Simulation summary

PBEsol predicts that a neutral Se-site vacancy (next to 1 Fe and 2 V) in rhombohedral GaFeV$_{3}$Se$_{8}$ (R3m) (26-atom supercell) has a N(E) within ~0.4 eV of E$_{F}$ of 0.480 states/eV per atom, a spin polarisation near the Fermi level of 5.26 %, a total magnetization of the cell of 8.003 Bohr magnetons and a highest spin magnetic moment among all atomic sites of 1.486 Bohr magnetons.
PBEsol gives a (001) surface slab of NdTe (about 10 Å thick, with yttrium in place of the outermost neodymium) a magnetic moment of 0.6 μB/atom.
r2SCAN gives a neutral Y-site vacancy in rhombohedral ScYN$_{2}$ (R-3m) (28-atom supercell) (remark: doubtful: the moment doesn't fit the electron count, so bands are partly filled on this k-mesh) a total magnetization of the cell of 2.325 Bohr magnetons and a highest spin magnetic moment among all atomic sites of 0.307 Bohr magnetons.
PBEsol gives a (10-10) surface slab of AgHf$_{6}$Sb$_{2}$ (thickness t ≈ 13 Å (ordered-cell indices), Ti substitution at the outermost Hf sites) a calculated E$_{gap}$ of 0.0 eV.
PET-OMat-S (machine-learned potential) gives the (0001) surface of hexagonal Co$_{3}$Ta (P6$_{3}$/mmc) (film 8.2 angstroms in thickness) a surface energy per unit area of 2.4 J/m^2.
PBEsol predicts that substitutional Zn on the Pt site (next to 4 Ag and 8 Pt) in tetragonal AgPt$_{6}$Zr (P4/mmm) (doped with 4.17% zinc) has a N(E) within ~0.4 eV of E$_{F}$ of 0.694 states/eV per atom.
HSE06 predicts that a neutral Si vacancy (site 3 of 3) in Mn3Fe8Si5 (Pm-3m) (32-atom cell) has a N(E) within ~0.4 eV of E$_{F}$ of 0.359 states/eV per atom, a spin polarisation near the Fermi level of -18.22 %, a total magnetization of the cell of 52.29 Bohr magnetons and a highest spin magnetic moment among all atomic sites of 3.260 Bohr magnetons.
r2SCAN predicts that monoclinic InAuMgCa (C2/m) has a N(E) within ~0.2 eV of E$_{F}$ of 0.406 states/eV per atom.
PBEsol predicts that the (11-20) surface of hexagonal CuAuY$_{2}$Si$_{2}$ (P-6m2) (film 4.2 angstroms in thickness) has an E$_{vac}$ − E$_{CBM}$ of 3.9 eV.
GFN1-xTB (tight binding) predicts that substitutional Se on the S site in hexagonal NbS (P-6m2) (doped with 5.56% selenium) has a N(E) within ~0.4 eV of E$_{F}$ of 1.656 states/eV per atom.
r2SCAN predicts that rhombohedral ZnCu$_{6}$ (R-3) has a formation energy of 0.0 eV atom⁻¹.
r²SCAN+D3(BJ) predicts that the (100) surface of tetragonal TlNa$_{2}$PO$_{4}$ (I-42m) (film 11.2 angstroms in thickness) has a surface energy per unit area of 0.7 J/m^2.
HSE06 predicts that Sc substituting for Ga (site 2 of 2) in SrGa4O7 (C2/c) (1 in 8) has an a-axis lattice constant of 13.60 Å, a lattice parameter b of 9.319 Å, a unit-cell parameter c of 5.747 Å, a doped-site bond distance d$_{avg}$, averaged over the 4 nearest neighbours of 1.959 Å and a per-atom volume change ΔV/V$_{0}$ of 2.196 %.
HISS predicts that the (010) surface of orthorhombic TlO$_{4}$Cl (film 8.6 angstroms in thickness) has a calculated E$_{gap}$ of 6.6 eV.
r2SCAN predicts that triclinic MoNb$_{2}$TaAs$_{4}$ (P1) has a cell volume per atom of 17 Å^3/atom.
PBEsol gives the (100) surface of tetragonal In$_{8}$Zn (I4/mmm) (film 9.9 angstroms in thickness) a surface energy per unit area of 0.5 J/m^2.
r2SCAN predicts that the (11-20) surface of rhombohedral Ti$_{4}$C$_{3}$O (R-3m) (film 7.6 angstroms in thickness) has a surface energy per unit area of 3.2 J/m^2.
r2SCAN gives a neutral Si-site vacancy (site 3 of 7) in monoclinic Si$_{7}$Ge$_{4}$Sn$_{3}$ (Cm) (42-atom supercell) an average nearest-neighbor outward relaxation at the defect site of -0.450 Å and a largest host-atom relaxation distance of 2.041 Å.
AM05 gives Sn substituting for C (next to 4 Nb) in ZrNb2Si2C5 (P3m1) (1 in 20) a N(E) within ~0.4 eV of E$_{F}$ of 0.271 states/eV per atom.
PBEsol predicts that substitutional Li on the Mg site in rhombohedral Ni$_{9}$ScMg$_{2}$ (R-3m) (1 in every 6 substituted) has an energy of substitution of 0.6 eV.
r²SCAN-L predicts that a neutral Ru-on-vanadium antisite (next to 2 Ru and 6 V) in cubic RuV$_{7}$ (Im-3m) (32-atom supercell, Ru-rich conditions) (remark: doubtful: it includes the strain energy of another functional's geometry) has a formation energy E$_{f}$ of -0.9 eV.
N12 predicts that the (11-20) surface of hexagonal CuLuSi (P6$_{3}$/mmc) (film 4.1 angstroms in thickness) has a calculated smallest direct gap of 0.586 eV.
LDA gives a neutral In vacancy in Pd3Au2In2 (R-3m) (28-atom cell, from the pure elements) (remark: doubtful: it includes the strain energy of another functional's geometry) a formation energy E$_{f}$ of 2.8 eV.
r2SCAN gives Heusler AlNi$_{2}$V a cell volume per atom of 12 Å^3/atom.